DFT results

uncovered (110) surface of TiO2 with the rutile structure, ordered monolayer of the amine C4H11N (R-NH2 → RNH2*, R = butyl), 2.61 molecules per nm², 1 per cell
functional: rev-vdW-DF2
remark: not checked against measurements; sensitive to the slab's thickness
average reaction energy per adsorbate (uncoated surface and gas as reference, negative = favourable): -1.65 eV
SAM formation energy per area vs the unfunctionalized surface and gas-phase precursor (favorable when negative): -4.3 eV/nm²

clean Au(111), ordered monolayer of the phosphonic acid C2H7O3P (R-PO(OH)2 → RPO3H* + ½ H2, R = ethyl), 3.92 molecules per nm², 2 per cell
functional: optB88-vdW on rev-vdW-DF2 geometries
remark: not checked against measurements; without the herringbone reconstruction
average reaction energy per adsorbate (uncoated surface and gas as reference, negative = favourable): -0.68 eV

clean Ta(110), ordered monolayer of the carboxylic acid C7HF5O2 (R-COOH → RCOO* + ½ H2, R = pentafluorophenyl), 3.26 molecules per nm², 2 per cell
functional: optB88-vdW on rev-vdW-DF2 geometries
remark: not checked against measurements; a carboxylate has bent over, and binds through its carbon too
average reaction energy per adsorbate (uncoated surface and gas as reference, negative = favourable): -4.29 eV

bare wurtzite ZnO(10-10), ordered monolayer of the carboxylic acid C19H38O2 (R-COOH → RCOO* + H*, R = octadecyl, H* on a surface anion), 3.98 molecules per nm², 2 per cell
functional: BEEF-vdW on rev-vdW-DF2 geometries
remark: not checked against measurements
average reaction energy per adsorbate (uncoated surface and gas as reference, negative = favourable): -3.09 eV

clean RuAl(110) surface, ordered monolayer of the thiol C12H23F3S (R-SH → RS* + ½ H2, R = 12,12,12-trifluorododecyl), 3.19 molecules per nm², 2 per cell
functional: r2SCAN+rVV10 on rev-vdW-DF2 geometries
remark: not checked against measurements; r2SCAN+rVV10's magnetism here may be an artefact
average reaction energy per adsorbate (uncoated surface and gas as reference, negative = favourable): -3.23 eV
work function of the bare surface: 4.81 eV

clean AlN(10-10) surface, ordered monolayer of the thiol C11H22S (R-SH → RS* + H*, R = undec-10-enyl, H* on a surface anion), 2.59 molecules per nm², 2 per cell
functional: optB88-vdW on rev-vdW-DF2 geometries
remark: not checked against measurements
average reaction energy per adsorbate (uncoated surface and gas as reference, negative = favourable): -4.17 eV

clean Ir(111), ordered monolayer of the alkyne C12H5F17 (R-C≡CH → RCC* + ½ H2, R = 1H,1H,2H,2H-perfluorodecyl), 2.62 molecules per nm², 1 per cell
functional: r2SCAN+rVV10 on rev-vdW-DF2 geometries
remark: not checked against measurements; a thicker slab probably binds a little more strongly
average reaction energy per adsorbate (uncoated surface and gas as reference, negative = favourable): -2.91 eV

clean GaN(10-10) surface, ordered monolayer of the alcohol C8H18O (R-OH → RO* + H*, R = octyl, H* on a surface anion), 2.43 molecules per nm², 2 per cell
functional: rev-vdW-DF2
remark: not checked against measurements
average reaction energy per adsorbate (uncoated surface and gas as reference, negative = favourable): -2.93 eV
SAM formation energy per area vs the unfunctionalized surface and gas-phase precursor (favorable when negative): -7.1 eV/nm²